At the DD-RSH-CAM level, a Mn interstitial defect (Mn_{i}) in Al7ScN8 [Cm, monoclinic] (ordered alloy) shows a dNN(Mn–N) at q = +4 of 1.82 Å, a dNN(Mn–N) at q = +3 of 1.84 Å, a dNN(Mn–N) at q = +2 of 2.00 Å and a dNN(Mn–N) at q = -1 of 1.92 Å.